Simulation summary

DFT-PBE run on In3GaP4 (P-43m), in the In3GaAs4 lattice (remark: doubtful) finished: min. optical phonon freq. at Γ (imag. as negative) = 73.21 cm-1
MACE-MPA-0 (machine-learned potential) run on CoNiCu4 (R-3m) finished: min. optical phonon freq. at Γ (imag. as negative) = 45.19 cm-1
PET-OMat-S (machine-learned potential) run on Y2PdCdSn4 (P4/mmm) finished: min. optical phonon freq. at Γ (imag. as negative) = 45.85 cm-1
DFT (r2SCAN) run on aluminium phosphate (AlPO4) (I-4) finished: min. optical phonon freq. at Γ (imag. as negative) = 126.9 cm-1
PET-OMAD-S (machine-learned potential) run on Al5GaN6 (P4/mmm) finished: min. optical phonon freq. at Γ (imag. as negative) = 154.5 cm-1
DFT-PBEsol run on TaWC2 (P4/mmm), (001)-plane biaxial strain: +2.4%, cell clamped out of plane finished: min. optical phonon freq. at Γ (imag. as negative) = 104.4 cm-1
SevenNet-0 (machine-learned potential) run on Pt2SbAs (P-6m2) finished: min. optical phonon freq. at Γ (imag. as negative) = -76.38 cm-1
DFT (r2SCAN) run on InAlNSb (P3m1) finished: min. optical phonon freq. at Γ (imag. as negative) = 65.55 cm-1
Buckingham (force field) run on anatase titanium dioxide (I4_1/amd), +2.4% uniaxial strain parallel to [001] finished: min. optical phonon freq. at Γ (imag. as negative) = 220.8 cm-1
DFT-PBEsol run on AlYO3 (P3m1) finished: min. optical phonon freq. at Γ (imag. as negative) = 140.0 cm-1
PET-OMat-S (machine-learned potential) run on Hf3Zr2CN4 (R3m) finished: min. optical phonon freq. at Γ (imag. as negative) = 77.72 cm-1
SevenNet-0+D3(BJ) (machine-learned potential) run on orthorhombic dicalcium silicide finished: min. optical phonon freq. at Γ (imag. as negative) = 79.38 cm-1